First-principles data

Within DFT (r2SCAN), K₂Au (P6/mmm, hexagonal) (on the lattice of K2Cu) is found to have an avg. NN distance rNN of 3.468 angstrom and an average distance from the Au site to its 14 nearest neighbors of 3.809 angstrom.
Mg2TiO4 (Imma) (on the lattice of Mg2SiO4) was studied in hybrid DFT (HSE06), where its avg. NN distance rNN equals 1.851 angstrom and its average distance from the Ti site to its 4 nearest neighbors equals 1.789 angstrom.
Within DFT (r2SCAN), NiCo₂Ge₂ (P4/mbm, tetragonal) (on the lattice of PdCo2Ge2) is found to have an avg. NN distance rNN of 2.418 angstrom and an average distance from the Ni site to its 14 nearest neighbors of 2.820 angstrom.
ordered In₀.₆Ga₀.₄Sb (I4̄m2, tetragonal) (+1.5% shear strain between [110] and [001]) was studied in DFT (r2SCAN), where its avg. NN distance rNN equals 2.738 angstrom, its shortest In–neighbor distance in the first coordination shell equals 2.810 angstrom and its distance from indium to the furthest atom in its first coordination sphere equals 2.826 angstrom.
Within DFT (r2SCAN), tungsten trioxide (WO₃) (P6/mmm, hexagonal) (on the lattice of UO3) is found to have an avg. NN distance rNN of 2.153 angstrom and an average distance from the W site to its 8 nearest neighbors of 2.200 angstrom.
In₃TeS₂ (P3̄m1, trigonal) (on the lattice of Bi3TeS2) was studied in r2SCAN+D3(BJ), where its avg. NN distance rNN equals 2.806 angstrom and its average distance from the In site to its first coordination shell equals 2.917 angstrom.
Within hybrid DFT (HSE06), BaSrAl2F10 (C2) (on the lattice of BaSrGa2F10) is found to have an avg. NN distance rNN of 1.925 angstrom and an average distance from the Al site to its 6 nearest neighbors of 1.865 angstrom.
Within DFT (r2SCAN), NiPt₄Al₅ (P3m1, trigonal) (on the lattice of NiAg4Al5) is found to have an avg. NN distance rNN of 2.580 angstrom and an average distance from the Pt site to its 12 nearest neighbors of 2.852 angstrom.
Ba₂ZnAsSb (Cmc2₁, orthorhombic) (on the lattice of Sr2ZnAsSb) was studied in hybrid DFT (HSE06), where its avg. NN distance rNN equals 2.785 angstrom and its average distance from the Ba site to its first coordination shell equals 3.503 angstrom.
Within DFT (r2SCAN), FeNi₉Cu₂ (P4/mmm, tetragonal) (+2.4% uniaxial strain along [001], other dimensions held) is found to have an avg. NN distance rNN of 2.483 angstrom, a shortest Fe–neighbor distance in the first coordination shell of 2.483 angstrom and a distance from iron to the furthest atom in its first coordination sphere of 2.497 angstrom.
Within hybrid DFT (HSE06), KAuCdS2 (P2/c) (+1% uniaxial strain along [100], other dimensions held) is found to have an avg. NN distance rNN of 2.559 angstrom, a shortest S–neighbor distance in the first coordination shell of 2.309 angstrom and a distance from sulfur to the furthest atom in its first coordination sphere of 2.626 angstrom.
LaMoO4 (I41/amd) (on the lattice of GdMoO4) was studied in DFT (PBEsol), where its avg. NN distance rNN equals 1.893 angstrom and its average distance from the La site to its 8 nearest neighbors equals 2.413 angstrom.
Y₂PtZn (P4/mmm, tetragonal) (on the lattice of Y2NiZn) was studied in DFT (r2SCAN), where its avg. NN distance rNN equals 2.987 angstrom and its average distance from the Pt site to its 8 nearest neighbors equals 2.970 angstrom.
Within DFT (r2SCAN), BaIr₂BAs (I4mm, tetragonal) (+3.6% shear strain between [110] and [001]) is found to have an avg. NN distance rNN of 2.425 angstrom, a shortest As–neighbor distance in the first coordination shell of 2.449 angstrom and a distance from arsenic to the furthest atom in its first coordination sphere of 2.459 angstrom.
Within DFT (PBEsol), KReF₆ (Fm3̄m, cubic) (+3% uniaxial strain along [110], other dimensions held) is found to have an avg. NN distance rNN of 1.982 angstrom, a shortest F–neighbor distance in the first coordination shell of 1.892 angstrom and a distance from fluorine to the furthest atom in its first coordination sphere of 1.892 angstrom.
Ag3Cu5 (P2/m) (+3% biaxial strain in the (001) plane, other dimensions held) was studied in DFT (r2SCAN), where its avg. NN distance rNN equals 2.662 angstrom, its shortest Ag–neighbor distance in the first coordination shell equals 2.649 angstrom and its distance from silver to the furthest atom in its first coordination sphere equals 2.876 angstrom.